Crystal, Symmetry, Case, Method, Remark, Substitution energy [eV]
InClBr2, "P1, no. 1", "selenium at the chlorine position (Se_Cl) (site 2 of 2), on 1 of 8 sublattice sites", r2SCAN+D3(BJ), -, 2.38
HfPtSi, "Pnma, no. 62", "iron at the platinum position (Fe_Pt), on 1 of 8 sublattice sites", MACE-MPA-0 (machine-learned potential), -, 1.13
Pt6CuSb, "Fm-3m, no. 225", "germanium at the antimony position (Ge_Sb), on 1 of 4 sublattice sites", PET-MAD-S 1.6 (machine-learned potential), -, -0.28
BaAg2Sn2, "I4/mmm, no. 139", "calcium at the barium position (Ca_Ba), on 1 of 5 sublattice sites", r2SCAN+SOC, doubtful: it includes the strain energy of another functional's geometry, 0.79